Calculated properties

DFT-r2SCAN run on tetragonal NbBiSr2O6 (space group P4mm, no. 99) finished: electrons per atom (filled shells, Bi 6s) = 1.7, band centre from the valence band top (filled shells, Bi 6s) = -8.60 eV, electrons per atom (filled shells, Bi 6p) = 1.3, band centre from the valence band top (filled shells, Bi 6p) = -4.99 eV, electrons per atom (filled shells, Nb 4d) = 2.6, band centre from the valence band top (filled shells, Nb 4d) = -5.19 eV
DFT-r2SCAN run on orthorhombic Ga6Cu6Zr (space group Immm, no. 71) finished: interband ε2 (0.5 eV) = 73, interband ε2 (0.75 eV) = 43, interband ε2 (1 eV) = 35, interband ε2 (1.25 eV) = 29, interband ε2 (1.5 eV) = 28, interband ε2 (2 eV) = 22
DFT-r2SCAN run on tetragonal ZnSc2Ge2 (space group P4/mbm, no. 127) finished: mean Bader basin volume (Sc) = 11.9 Å³, mean Bader basin volume (Zn) = 19.3 Å³, mean Bader basin volume (Ge) = 23.7 Å³
r2SCAN+rVV10 run on triclinic C12H32Cl2CuN4O8 (space group P-1, no. 2) finished: calculated band gap = 1.5 eV
DFT-r2SCAN run on Y3MgAl2 (space group P4/mmm) finished: states at the Fermi level per eV per atom of its element (Y 4d) = 0.74, states at the Fermi level per eV per atom of its element (Al 3p) = 0.20
DFT-r2SCAN run on AgPdMoO5 (space group C2/c) finished: magnetisation = 0.095 T, spin polarisation at Fermi level = -100 %
DFT-r2SCAN run on tetragonal Ga5Sc4Y (space group P4/mmm, no. 123) finished: mean Bader charge (Y) = 1.38 e, mean Bader charge (Sc) = 1.37 e, mean Bader charge (Ga) = -1.38 e
DFT-r2SCAN run on La4Pd2Au5 (space group P2/m) finished: states at Fermi level with spin-orbit coupling = 0.64 per eV per atom
DFT-r2SCAN run on monoclinic Ga2PtLa2 (space group C2/m, no. 12) finished: shear modulus = 19.8 GPa, Young's modulus = 53.9 GPa, Poisson ratio = 0.36, density = 8.10 g/cm³, hydrostatic bulk modulus = 61.0 GPa, universal anisotropy index = 1.2
DFT-r2SCAN run on monoclinic Ga2Ag4La3 (space group C2/m, no. 12) finished: colour CIELAB (L*) = 81, colour CIELAB (a*) = -1, colour CIELAB (b*) = 11, colour CIELAB (C*) = 11
DFT-r2SCAN run on orthorhombic CuNi2Sc6 (space group Immm, no. 71) finished: electrons per atom (filled shells, Sc 3d) = 1.9, band centre from the Fermi level (filled shells, Sc 3d) = -1.38 eV, electrons per atom (filled shells, Ni 3d) = 8.9, band centre from the Fermi level (filled shells, Ni 3d) = -2.32 eV, electrons per atom (filled shells, Cu 3d) = 9.7, band centre from the Fermi level (filled shells, Cu 3d) = -3.14 eV
DFT-r2SCAN run on TiIrPdGa (space group I-4m2) finished: permittivity at 633 nm (ε1) = 13, permittivity at 633 nm (ε2) = 22
DFT-HSE06 run on monoclinic Ce2TlCs3Se6 (space group C2/m, no. 12) finished: calculated band gap = 1.2 eV
DFT-r2SCAN run on rhombohedral BaNaB9O15 (space group R3c, no. 161) finished: energy above hull = 0.0 meV/atom, cohesive energy = 6.60 eV/atom, density = 2.66 g/cm³
r2SCAN+rVV10 run on monoclinic Bi4SnIn3 (space group C2/m, no. 12) finished: absorption of a small sphere in water (400 to 700 nm) = 9.8 μm²/μm³, absorption of a small sphere in water (700 to 1350 nm) = 2.3 μm²/μm³
DFT-r2SCAN run on cubic Co3W (space group Pm-3m, no. 221) finished: interband ε2 (0.5 eV) = 11, interband ε2 (0.75 eV) = 28, interband ε2 (1 eV) = 56, interband ε2 (1.25 eV) = 52, interband ε2 (1.5 eV) = 59, interband ε2 (2 eV) = 63
r2SCAN+U run on RbNaPuF6 (space group P-31c) finished: net moment = 0.4 μB/atom
DFT-r2SCAN run on tetragonal ZnAuSrGe2 (space group I-4m2, no. 119) finished: calculated band gap = 0.0 eV
DFT-r2SCAN run on beta-CaB2H8 (space group P42/m, no. 84) finished: field gradient Vzz (Ca) = 1.72 ×10²¹ V/m², field gradient's asymmetry (Ca) = 0.87, quadrupole coupling size (Ca) = 1.70 MHz, highest NQR line (Ca) = 0.335 MHz, field gradient Vzz (B) = -0.149 ×10²¹ V/m², field gradient's asymmetry (B) = 0.17
DFT-r2SCAN run on tetragonal IrYbGe3 (space group I4mm, no. 107) finished: states at the Fermi level per eV per atom of its element (Yb 5d) = 0.20, states at the Fermi level per eV per atom of its element (Yb 4f) = 0.88, states at the Fermi level per eV per atom of its element (Ir 5d) = 0.30, states at the Fermi level per eV per atom of its element (Ge 4s) = 0.041, states at the Fermi level per eV per atom of its element (Ge 4p) = 0.19
DFT-r2SCAN run on Yb2MgReO6 (space group P21/c) finished: volume = 11 Å³/atom
r2SCAN with spin–orbit coupling run on orthorhombic Ba3SiI2 (space group Fddd, no. 70) finished: valence spin splitting = 0.00 meV, valence spin splitting coefficient α = 0.00 eV Å, conduction spin splitting = 0.00 meV, conduction spin splitting coefficient α = 0.00 eV Å
DFT-r2SCAN run on YMgSn2 (space group I-42m) finished: bulk modulus = 63 GPa
r2SCAN+rVV10 run on tetragonal SnTl2GeI6 (space group P4mm, no. 99) finished: energy of formation = -0.5 eV/atom
r2SCAN+rVV10 run on monoclinic OsLa3Cl3 (space group P21/m, no. 11) finished: electrons per atom (filled shells, Cl 3p) = 5.4, band centre from the Fermi level (filled shells, Cl 3p) = -6.02 eV
r2SCAN+U+rVV10 run on monoclinic VTiKCl6 (space group C2/c, no. 15) finished: nearest neighbours (Ti–Cl) = 2.43 Å, nearest neighbours (V–Cl) = 2.48 Å, nearest neighbours (K–Cl) = 3.06 Å
DFT-r2SCAN run on tetragonal InTaRh2 (space group P4/mmm, no. 123) finished: states at the Fermi level = 0.56 per eV per atom
DFT-HSE06 run on K2MnInCl6 (space group P-1) finished: calculated band gap = 2.1 eV
r2SCAN+rVV10 run on triclinic C10H22MgN4O16P4 (space group P-1, no. 2) finished: energy above hull = 192 meV/atom, cohesive energy = 4.63 eV/atom, density = 1.95 g/cm³
DFT-HSE06 run on triclinic C16H20F12O4 (space group P-1, no. 2) finished: calculated band gap = 8.1 eV
DFT-r2SCAN run on YCuSe2 (space group P21/c) finished: nearest neighbours (Cu–Se) = 2.43 Å, nearest neighbours (Y–Se) = 2.87 Å
r2SCAN+rVV10 run on monoclinic BiIrLa3O (space group P21/m, no. 11) finished: nearest neighbours (La–O) = 2.33 Å, nearest neighbours (La–Ir) = 2.82 Å, nearest neighbours (La–Bi) = 3.35 Å